bare RuAl(110), surface Ru atom (bonded to H, 6 Al and 4 Ru, and to C of the adsorbate; 0.1 Å above the adsorbate-free surface's top heavy atom; one of 2 alike) beside intact adsorbed (2,4-dimethylpentadienyl)(ethylcyclopentadienyl)ruthenium, coverage 1.00 per nm² | PBEsol ΔSCF on r2SCAN+rVV10 geometries (remark: its lab check passed, but had no case like this; partly dissociated, with a bond stretched by over 18%; its calibration, in a metal, may not carry over) | Fermi-referenced Ru 3d5/2 XPS binding energy calibrated to a single measured peak: 278.79 eV
clean Si-Co-Si trilayer-terminated CoSi2(111), C atom (in C8H21N2Si; bonded to 3 H and C; one of 4 alike) of reacted SiH2(NEt2)2 (split into C8H21N2Si (on Co and Si) and H (on Co)), coverage 0.91 per nm² | RPBE ΔSCF on r2SCAN+rVV10 geometries (remark: not checked against measurements; other products may be lower; the hole is probably overscreened in this small cell) | core-level C 1s binding-energy shift (relative to C bonded to 3 H and C in gaseous SiH2(NEt2)2, after adding the adsorbate-free surface's work function): 0.11 eV
the reaction AlHF* → AlH* + F* on Rh(111) | harmonic transition-state theory on rev-vdW-DF2 (remark: this method missed its lab check on barriers; a bond is so stretched that an adsorbate may be little more than its pieces) | log10(kf/s⁻¹) at 200 °C: -12.1 | log10(kf/s⁻¹) at 300 °C: -7.8 | log10(kf/s⁻¹) at 400 °C: -4.7
polar orthorhombic (Pca21) Hf0.5Zr0.5O2 with N on 3.12% of the anion sites and compensating vacancies on 1.56% of the O sites, stress-free, one quasi-random Hf16Zr16O61N2 cell | r2SCAN+rVV10 (remark: not checked against measurements) | direction-averaged optical permittivity: 4.97
substitutional N on the Si site in freestanding WSi2N4 monolayer | HSE06 (remark: such sites, shapes and spins missed their lab check) | net magnetic moment from spin at q = 0: 1 μB | net magnetic moment from spin at q = -1: 0.0 μB | net magnetic moment from spin at q = -2: 1 μB
adlayer of carbon atoms on the Si/Ti-terminated (131) facet of TiSi2 in the C54 structure (unit cell with a < b < c), 1.11 nm² cell | rev-vdW-DF2 (remark: the surface itself rearranges; at best metastable in rev-vdW-DF2; may be far too high, as forms that rebuild the surface were set aside) | WF at 10.9 per nm²: 4.78 eV | average QTAIM (Bader) charge per adsorbate at 10.9 nm⁻²: -2.28 e
a-SiOCN containing 11 at.% H (Si40O40N18C10H14 cell), reaction Si-O + NH3 → Si-NH2 + H-O of one molecule with one Si-O bond, lowest found in a search over such bonds | r2SCAN+rVV10 (remark: this method missed its lab check on reaction energies; the glass is a bond-switching model) | product-state energy with the free molecule plus empty glass as the zero of energy (negative = more stable): -0.96 eV
hydrogen interstitial (H_i) in amorphous Ga-Zn oxide with Ga:Zn = 1:2, mean over sites | HISS (remark: a learned potential made the glass; not checked against measurements; some of its traps are shallow in r2SCAN, and may ionise in a larger cell) | energy change from the hydride to a hydroxyl with two neighboring trapped electrons at charge -1: 0.06 eV
N_O in a-Ga2O3, mean over sites | HSE06 (remark: a learned potential made the glass; not checked against measurements, and a related check on crystals missed; the RPA puts such levels lower in energy) | Ec − ε(+1/-1): 1.57 eV
cubic yttria (#206), oxygen self-interstitial (O_i), charge +1, spin 1/2, about C1 symmetry, nucleus: Y with 7 O at 2.18 to 2.33 Å, 2.31 Å from the atom with the most spin | r2SCAN on HSE06 geometries (remark: the isotropic part lacks core polarization) | ⁸⁹Y isotropic hyperfine coupling constant: 2.58 MHz | anisotropic ⁸⁹Y hyperfine parameter b (A∥ = a + 2b): 0.09 MHz
pair of neutral O and Fe atoms in vacuum, lowest electronic state found, relative to the separate atoms | scalar-relativistic Hartree-Fock (remark: not checked against measurements) | pair potential V(r) at r = 0.125 Å: 10144.4 eV | pair potential V(r) at r = 0.15 Å: 7355.6 eV | pair potential V(r) at r = 0.2 Å: 4182.8 eV | pair potential V(r) at r = 0.25 Å: 2582.6 eV | pair potential V(r) at r = 0.3 Å: 1709.9 eV | pair potential V(r) at r = 0.35 Å: 1192.9 eV
SiMe3(NMe2) adsorbed on bare wurtzite ZnO(10-10), coverage 0.75 per nm², intact | ωB97M-V//r2SCAN+rVV10 (remark: not checked against measurements) | adsorption energy (negative if bound): -1.67 eV
reaction Si(CH3)3(N(C(CH3)(NCH(CH3)2))(CH(CH3)2))* → iPr-amd* + Si(CH3)3* on Cu(111), iPr-amd: N,N'-diisopropylacetamidinate | harmonic transition-state theory on RPBE//rev-vdW-DF2 (remark: the surface itself rearranges; the reactant is unbound in this method, so this means little) | log10(kf/s⁻¹) at 200 °C: -16.8 | log10(kf/s⁻¹) at 300 °C: -12.0 | log10(kf/s⁻¹) at 400 °C: -8.6
N on O's site in amorphous In-Zn oxide (In:Zn = 2:1), at an O site originally bonded to Zn at 1.94 Å, Zn at 2.03 Å, In at 2.19 Å, In at 2.20 Å, Fermi level at the conduction band minimum, against ½N2 and ½O2 | DD-PBE0 (remark: a learned potential made the glass; not checked against measurements, and a related check on crystals missed; a single hole may be bound too weakly; one site in one model) | energy of formation for charge state 0: 4.81 eV
H2 adsorbate on non-crystalline InGaZnO4 with an areal density of 6.9 OH groups per nm², coverage 0.86 per nm², intact | r2SCAN+rVV10 (remark: not checked against measurements; one small patch, and a learned potential made the glass; the surface is metastable, as it has a lower form) | adsorption energy (negative if bound): -0.14 eV
Ti on Hf's site near the interface of amorphous HfO2 on amorphous SiO2, 0.4 Å into the amorphous HfO2 from interface 2, at a site bonded to 7 O | HSE06 (remark: one site in one model; a metastable level; the glass itself may hold the carrier; not converged with the cell's size; this method missed its lab check; includes rebonding) | energy of the vertical -1 → -2 charge transition level measured from the valence band edge of amorphous HfO2: 5.93 eV | relaxation energy after the vertical transition from charge -1 to -2: 1.25 eV | energy of the vertical -2 → -1 charge transition level measured from the valence band edge of amorphous HfO2: 3.46 eV | relaxation energy after the vertical transition from charge -2 to -1: 1.22 eV | ΔQ between the relaxed geometries of charge states -1 and -2: 5.6 amu^½ Å
SiH3SiH2SiH2 adsorbed on Ru/Si-terminated CsCl-type RuSi(110) | rev-vdW-DF2 (remark: this method missed its lab check; an adsorbate has partly split) | energy of formation from SiH4(g) and H2(g): -3.32 eV
gaseous BH(OiPr), name: hydrido(isopropoxo)boron | ωB97M-V//ωB97X-D3(BJ) | B 2p weight in the excess-electron MO of the relaxed anion: 54 % | B 2s weight in the excess-electron MO of the relaxed anion: 26 % | H 1s weight in the excess-electron MO of the relaxed anion: 5 % | O 2p weight in the excess-electron MO of the relaxed anion: 4 % | fraction of the excess-electron orbital not spanned by the occupied free-atom shells at the anion equilibrium geometry: 9 % | RMS radius of the excess-electron orbital in the relaxed anion: 1.9 Å
the reaction CHCHCHC* → CHCHCC* + H* on Al-terminated Al3Ti(110) | r2SCAN+rVV10//rev-vdW-DF2 (remark: not checked against measurements) | reaction energy for separately adsorbed reactants and products: 0.65 eV
F/W(110) with 10.6 F atoms nm⁻² adsorbed on the originally clean surface, removal of one surface atom as W(g), 0.85 nm² cell | rev-vdW-DF2//r2SCAN+rVV10 (remark: not checked against measurements; an upper bound) | removal energy of the most easily removed site found, with surface species providing any ligands: 8.78 eV
CH2CHCCH(ads) → CH2CHCC(ads) + H(ads) on the Mo(111) surface | rev-vdW-DF2 | transition-state C–H bond length for the bond being broken: 1.46 Å | ν_imag of the transition state (magnitude, slab frozen): 920 1/cm | net adsorbate charge at the transition state from Bader analysis: -1.85 e | ZPVE correction to the forward barrier height: -0.12 eV
N(CH3)3 adsorbed on Al-terminated Al3Ta(110) | r2SCAN+rVV10//rev-vdW-DF2 (remark: the same calculation in rev-vdW-DF2 missed its lab check) | adsorption energy E_ads (negative = bound): -1.17 eV | ΔEf (vs. CH4(g), NH3(g), H2(g)): 1.79 eV
gas-phase reaction LaCp2(NEt2) → LaCp2 + NEt2 | a collision-limit estimate on PBE0-D3(BJ) (remark: not checked against measurements) | upper limit of log10 k∞ (k∞ in s⁻¹) at 200 °C: -16.7 | upper limit of log10 k∞ (k∞ in s⁻¹) at 300 °C: -10.4 | upper limit of log10 k∞ (k∞ in s⁻¹) at 400 °C: -6.0
SiH2Cl2 on clean Ru(0001), coverage 0.99 per nm², reacted: split into SiCl2 (on Ru) and 2 × H (on Ru), 2 Si-H bonds opened | rev-vdW-DF2 (remark: the same calculation in r2SCAN+rVV10 missed its lab check) | ΔE_ads, reactive, from the gas phase (exothermic < 0): -3.21 eV